substitution step from [B(OH)₃] + C₂H₂O₄ to [B(C₂O₄)(OH)(H₂O)] + H₂O in water, ligand, in any protonation state: oxalate by ωB97M-V/SMD//B3LYP-D4 with 12 explicit outer waters (remark: not checked against measurements, and ωB97M-V/SMD's mean absolute error on binding constants is 1.8 log units; a species often fell apart among outer waters) => decimal logarithm of the equilibrium constant K at 25 °C 1.0, standard reaction free energy ΔG° at 25 °C -5.9 kJ mol⁻¹
ligand exchange between [TeO(OH)₅]⁻ and H₄SiO₄ yielding [TeO(H₃SiO₄)(OH)₄]⁻ and H₂O in aqueous solution, ligand, in any protonation state: silicate by ωB97M-V/C-PCM//B3LYP-D4 with no outer waters (remark: not checked against measurements, and ωB97M-V/SMD's mean absolute error on binding constants is 8.1 log units) => decimal logarithm of the equilibrium constant K at 25 °C 3.9
WO₂(OH)₂(H₂O)₂ + C₃H₆O₃ = WO(C₃H₄O₃)(OH)₂(H₂O) + 2 H₂O (aqueous), ligand, in any protonation state: L-lactate by ωB97M-V/SMD//B3LYP-D4 with no outer waters (remark: not checked against measurements, and ωB97M-V/SMD's mean absolute error on binding constants is 8.1 log units) => decimal logarithm of the equilibrium constant K at 25 °C 4.4, standard reaction free energy ΔG° at 25 °C -25.3 kJ mol⁻¹
aqueous equilibrium [TaO(OH)4(H2O)]⁻ + C2H5NO2 ⇌ [TaO(C2H4NO2)(OH)3]⁻ + 2 H2O, ligand, in any protonation state: glycinate by PBE0-D3(BJ)/SMD//B3LYP-D4 with 12 explicit outer waters (remark: not checked against measurements, and ωB97M-V/SMD's mean absolute error on binding constants is 1.8 log units) => decimal logarithm of the equilibrium constant K at 25 °C 4.6
the aqueous equilibrium [Hf(OH)2(H2O)6]²⁺ + C2H8O7P2 ⇌ [Hf(C2H6O7P2)(H2O)6]²⁺ + 2 H2O, ligand, in any protonation state: 1-hydroxyethane-1,1-diphosphonate by PBE0-D3(BJ)/SMD//B3LYP-D4 with no outer waters (remark: not checked against measurements, and ωB97M-V/SMD's mean absolute error on binding constants is 8.1 log units) => decimal logarithm of the equilibrium constant K at 25 °C 18.5
ligand exchange reaction [PtCl₃(OH)₃]²⁻ + Cl⁻ + H⁺ → [PtCl₄(OH)₂]²⁻ + H₂O in water by ωB97M-V/SMD//B3LYP-D4 with 12 explicit outer waters (remark: not checked against measurements, and ωB97M-V/SMD's mean absolute error on binding constants is 1.8 log units) => decimal logarithm of the equilibrium constant K at 25 °C 6.2, standard reaction free energy ΔG° at 25 °C -35.6 kJ mol⁻¹
[SiF₃(OH)₃]²⁻ + HF ⇌ [SiF₄(OH)₂]²⁻ + H₂O in water by LC-ωPBE-D3(BJ)/SMD//B3LYP-D4 with no outer waters (remark: not checked against measurements, and ωB97M-V/SMD's mean absolute error on binding constants is 8.1 log units) => decimal logarithm of the equilibrium constant K at 25 °C 12.2
the aqueous equilibrium [Sn(OH)4(H2O)2] + H4SiO4 ⇌ [Sn(H3SiO4)(OH)3(H2O)2] + H2O, ligand, in any protonation state: silicate by ωB97M-V/SMD//B3LYP-D4 with no outer waters (remark: not checked against measurements, and ωB97M-V/SMD's mean absolute error on binding constants is 8.1 log units) => decimal logarithm of the equilibrium constant K at 25 °C 1.7, standard reaction free energy ΔG° at 25 °C -9.7 kJ mol⁻¹
ligand exchange between [MoO₃(OH)]⁻ and H₂O₂ yielding [MoO₂(O₂)(OH)]⁻ and H₂O in aqueous solution, ligand, in any protonation state: peroxide by LC-ωPBE-D3(BJ)/SMD//B3LYP-D4 with no outer waters (remark: not checked against measurements, and ωB97M-V/SMD's mean absolute error on binding constants is 8.1 log units) => decimal logarithm of the equilibrium constant K at 25 °C 3.7
ligand exchange between [Sb(OH)₄]⁻ and C₂H₅NO₂ yielding [Sb(C₂H₄NO₂)(OH)₃]⁻ and H₂O in aqueous solution, ligand, in any protonation state: glycinate by r²SCAN-D4/SMD//B3LYP-D4 with 12 explicit outer waters (remark: not checked against measurements, and ωB97M-V/SMD's mean absolute error on binding constants is 1.8 log units) => decimal logarithm of the equilibrium constant K at 25 °C -0.4
the aqueous equilibrium [NbO(OH)3(H2O)2] + C5H8O2 ⇌ [NbO(C5H7O2)(OH)2(H2O)] + 2 H2O, ligand, in any protonation state: acetylacetonate by ωB97M-V/SMD//B3LYP-D4 with 12 explicit outer waters plus a DLPNO-CCSD(T) correction found without them (remark: not checked against measurements, and ωB97M-V/SMD's mean absolute error on binding constants is 1.8 log units) => decimal logarithm of the equilibrium constant K at 25 °C 6.0
conversion of [RuO₂F(OH)(H₂O)] to [RuO₂F₂(H₂O)₂] by uptake of one HF molecule in water by r²SCAN-D4/SMD//B3LYP-D4 with 12 explicit outer waters (remark: not checked against measurements, and ωB97M-V/SMD's mean absolute error on binding constants is 1.8 log units) => decimal logarithm of the equilibrium constant K at 25 °C -1.6
the aqueous equilibrium [As(OH)3] + H3PO4 ⇌ [As(H2PO4)(OH)2] + H2O, ligand, in any protonation state: phosphate by ωB97M-V/SMD//B3LYP-D4 with no outer waters (remark: not checked against measurements, and ωB97M-V/SMD's mean absolute error on binding constants is 8.1 log units) => decimal logarithm of the equilibrium constant K at 25 °C 0.2, standard reaction free energy ΔG° at 25 °C -1.4 kJ mol⁻¹
[Zr(OH)₂(H₂O)₆]²⁺ + H₂O₂ = [Zr(O₂)(H₂O)₆]²⁺ + 2 H₂O (aqueous), ligand, in any protonation state: peroxide by r²SCAN-D4/SMD//B3LYP-D4 with 12 explicit outer waters (remark: not checked against measurements, and ωB97M-V/SMD's mean absolute error on binding constants is 1.8 log units) => decimal logarithm of the equilibrium constant K at 25 °C 6.7
reaction [SnCl₂(OH)₂(H₂O)₂] + Cl⁻ + H⁺ ⇌ [SnCl₃(OH)(H₂O)₂] + H₂O in aqueous solution by ωB97M-V/SMD//B3LYP-D4 with 12 explicit outer waters plus a DLPNO-CCSD(T) correction found without them (remark: not checked against measurements, and ωB97M-V/SMD's mean absolute error on binding constants is 1.8 log units) => decimal logarithm of the equilibrium constant K at 25 °C 4.7
ligand substitution in aqueous medium ([Zr(OH)₄(H₂O)₂] + H⁺ + NO₃⁻ ⇄ [Zr(NO₃)(OH)₃(H₂O)₂] + H₂O), ligand, in any protonation state: nitrate by r²SCAN-D4/SMD//B3LYP-D4 with 12 explicit outer waters (remark: not checked against measurements, and ωB97M-V/SMD's mean absolute error on binding constants is 1.8 log units) => decimal logarithm of the equilibrium constant K at 25 °C -0.6
the aqueous equilibrium [Pt(OH)6]²⁻ + Cl⁻ + H⁺ ⇌ [PtCl(OH)5]²⁻ + H2O by ωB97M-V/C-PCM//B3LYP-D4 with no outer waters and a literature proton hydration energy (remark: not checked against measurements, and ωB97M-V/SMD's mean absolute error on binding constants is 8.1 log units) => decimal logarithm of the equilibrium constant K at 25 °C 13.1
reaction [HfCl₃(OH)(H₂O)₂] + Cl⁻ + H⁺ ⇌ [HfCl₄(H₂O)₂] + H₂O in aqueous solution by r²SCAN-D4/SMD//B3LYP-D4 with 12 explicit outer waters (remark: not checked against measurements, and ωB97M-V/SMD's mean absolute error on binding constants is 1.8 log units) => decimal logarithm of the equilibrium constant K at 25 °C -3.7
[HfF₅(OH)]²⁻ + HF ⇌ [HfF₆]²⁻ + H₂O in water by PBE0-D3(BJ)/SMD//B3LYP-D4 with no outer waters (remark: not checked against measurements, and ωB97M-V/SMD's mean absolute error on binding constants is 8.1 log units) => decimal logarithm of the equilibrium constant K at 25 °C 11.5
reaction [MoO₄]²⁻ + HF ⇌ [MoO₃F(OH)]²⁻ in aqueous solution by DLPNO-CCSD(T)/CBS//B3LYP-D4 plus ωB97M-V/SMD solvation with no outer waters (remark: not checked against measurements, and ωB97M-V/SMD's mean absolute error on binding constants is 8.1 log units) => decimal logarithm of the equilibrium constant K at 25 °C 1.5
substitution step from [B(OH)₃] + H₄SiO₄ to [B(H₃SiO₄)(OH)₂] + H₂O in water, ligand, in any protonation state: silicate by PBE0-D3(BJ)/SMD//B3LYP-D4 with 12 explicit outer waters (remark: not checked against measurements, and ωB97M-V/SMD's mean absolute error on binding constants is 1.8 log units) => decimal logarithm of the equilibrium constant K at 25 °C 0.0
Ti(OH)₄(H₂O)₂ + C₇H₆O₃ = Ti(C₇H₄O₃)(OH)₂(H₂O)₂ + 2 H₂O (aqueous), ligand, in any protonation state: salicylate by r²SCAN-D4/SMD//B3LYP-D4 with no outer waters (remark: not checked against measurements, and ωB97M-V/SMD's mean absolute error on binding constants is 8.1 log units) => decimal logarithm of the equilibrium constant K at 25 °C 7.0
substitution step from [Zr(OH)₄(H₂O)₂] + H₃PO₄ to [Zr(HPO₄)(OH)₂(H₂O)₃] + H₂O in water, ligand, in any protonation state: phosphate by ωB97M-V/SMD//B3LYP-D4 with 12 explicit outer waters plus a DLPNO-CCSD(T) correction found without them (remark: not checked against measurements, and ωB97M-V/SMD's mean absolute error on binding constants is 1.8 log units) => decimal logarithm of the equilibrium constant K at 25 °C 10.4
aqueous equilibrium [MoO3(OH)]⁻ + C6H6O2 ⇌ [MoO2(C6H4O2)(OH)(H2O)]⁻, ligand, in any protonation state: catecholate by ωB97M-V/SMD//B3LYP-D4 with 12 explicit outer waters plus a DLPNO-CCSD(T) correction found without them (remark: not checked against measurements, and ωB97M-V/SMD's mean absolute error on binding constants is 1.8 log units) => decimal logarithm of the equilibrium constant K at 25 °C 0.9
aqueous equilibrium [SiO(OH)3]⁻ + C6H5NO2 ⇌ [Si(C6H4NO2)(OH)4]⁻, ligand, in any protonation state: picolinate by ωB97M-V/C-PCM//B3LYP-D4 with no outer waters (remark: not checked against measurements, and ωB97M-V/SMD's mean absolute error on binding constants is 8.1 log units) => decimal logarithm of the equilibrium constant K at 25 °C 1.7
the aqueous equilibrium [TaF(OH)5]⁻ + HF ⇌ [TaF2(OH)4]⁻ + H2O by PBE0-D3(BJ)/SMD//B3LYP-D4 with 12 explicit outer waters (remark: not checked against measurements, and ωB97M-V/SMD's mean absolute error on binding constants is 1.8 log units) => decimal logarithm of the equilibrium constant K at 25 °C 6.6
[Sn(HO₂)₂(OH)₄]²⁻ + H₂O₂ ⇌ [Sn(HO₂)₃(OH)₃]²⁻ + H₂O in water, ligand, in any protonation state: peroxide by DLPNO-CCSD(T)/CBS//B3LYP-D4 plus ωB97M-V/SMD solvation with no outer waters (remark: not checked against measurements, and ωB97M-V/SMD's mean absolute error on binding constants is 8.1 log units) => decimal logarithm of the equilibrium constant K at 25 °C 0.5
[TiO(OH)₄]²⁻ + H₃PO₄ ⇌ [Ti(PO₄)(OH)₃(H₂O)]²⁻ + H₂O in water, ligand, in any protonation state: phosphate by ωB97M-V/SMD//B3LYP-D4 with 12 explicit outer waters plus a DLPNO-CCSD(T) correction found without them (remark: not checked against measurements, and ωB97M-V/SMD's mean absolute error on binding constants is 1.8 log units) => decimal logarithm of the equilibrium constant K at 25 °C 8.7
Ti(OH)₄(H₂O)₂ + C₅H₂F₆O₂ = Ti(C₅HF₆O₂)(OH)₃(H₂O) + 2 H₂O (aqueous), ligand, in any protonation state: hexafluoroacetylacetonate by PBE0-D3(BJ)/SMD//B3LYP-D4 with no outer waters (remark: not checked against measurements, and ωB97M-V/SMD's mean absolute error on binding constants is 8.1 log units) => decimal logarithm of the equilibrium constant K at 25 °C 11.3
aqueous equilibrium [Ge(OH)5]⁻ + H3PO4 ⇌ [Ge(HPO4)(OH)3]⁻ + 2 H2O, ligand, in any protonation state: phosphate by PBE0-D3(BJ)/SMD//B3LYP-D4 with 12 explicit outer waters (remark: not checked against measurements, and ωB97M-V/SMD's mean absolute error on binding constants is 1.8 log units) => decimal logarithm of the equilibrium constant K at 25 °C 4.6
the aqueous equilibrium [MoO2(OH)2(H2O)] + HF ⇌ [MoO2F(OH)(H2O)2] by ωB97M-V/SMD//B3LYP-D4 with 12 explicit outer waters plus a DLPNO-CCSD(T) correction found without them (remark: not checked against measurements, and ωB97M-V/SMD's mean absolute error on binding constants is 1.8 log units) => decimal logarithm of the equilibrium constant K at 25 °C 6.1
the aqueous equilibrium [NbO(OH)3(H2O)2] + C2H4O2 ⇌ [NbO(C2H3O2)(OH)2(H2O)] + 2 H2O, ligand, in any protonation state: acetate by LC-ωPBE-D3(BJ)/SMD//B3LYP-D4 with no outer waters (remark: not checked against measurements, and ωB97M-V/SMD's mean absolute error on binding constants is 8.1 log units) => decimal logarithm of the equilibrium constant K at 25 °C 3.8